{"formula": "Na3GdBr6", "sg": "P21/c", "xc": "r2SCAN+rVV10", "remark": "the crystal is unstable", "oxidative stability limit versus sodium [V]": 3.54, "onset voltage of reduction relative to sodium [V]": 1.46, "voltage window width ΔV (vs. Na) [V]": 2.08}